{"compound": "InAlO3", "space_group": "R-3", "system": "(0001) surface", "method": "r²SCAN", "E_vac − E_VBM [eV]": 5.93}
{"compound": "TiSi15C16", "space_group": "I-43m", "system": "(110) slab", "method": "r²SCAN", "remark": "on the TiSi3C4 side of (110), C nearest to Ti, H to C", "r2SCAN E_act for surface dissociation of CH4 (gas-phase initial state) [eV]": 0.35, "r2SCAN CH4* dissociation barrier [eV]": 0.74, "E_TS(CH4 dissociation, r²SCAN) [eV]": 0.35}
{"compound": "Ge4SbTe3", "space_group": "R-3m", "method": "r2SCAN+rVV10", "formation energy [eV/atom]": 0.01}
{"compound": "Hf3TaNi4InSn3", "space_group": "P-4m2", "method": "r²SCAN", "bulk modulus B_0 [GPa]": 143}